| Compound | Symmetry | System | Method | Remark | Result |
|---|---|---|---|---|---|
| 3C-SiC | F-43m | Mo on Si's site, in its lowest form at each charge | DD-r2SCAN | not checked against measurements | relaxation volume of the defect with charge 0 7.7 Å3; formation energy sensitivity to equibiaxial tensile strain in the (001) plane for the defect with charge 0, ∂E_form/∂ε -151 meV/%; strain coefficient of the formation energy for uniaxial stress along [110], tension positive, charge state q = 0 -80 meV/% |
| β-Si3N4 | P63/m | P on N's site next to a vacancy of N, in the lowest form on its migration path | HSE06 | a rival form or path lies close; not checked against measurements | relaxation volume for q = +1, EF at the VBM 8.2 Å3; charge-state +1 relaxation volume, Fermi level pinned to the conduction band edge 10.4 Å3 |